Simulation summary

Calculations on Co₃W in P4/mmm with DFT (PBEsol) yield an electronic density of states near the Fermi level (within about 0.2 eV) of 0.994 states/eV per atom, a spin polarization around the Fermi energy of -39.79 % and a largest on-site spin moment of 1.771 μB.